Calculated properties

crystal; system; functional; remark; ²⁹Si a_iso [MHz]; ²⁹Si anisotropic hyperfine parameter b (with A∥ = a + 2b) [MHz]
4H-SiC; S–F complex (S_C–F_i), 4H polytype, charge 0, spin 1/2, on the hexagonal site of C, about Cs symmetry, nucleus: Si with 4 C at 1.87 to 1.89 Å, 3.12 Å from the atom with the most spin, mean of 2 alike; PBEsol on HSE06 geometries; "probably depends on the cell's size; a mean over unlike nuclei or directions; rough, as it's sensitive to the k-mesh; the isotropic part lacks core polarization"; -23.7; -1.28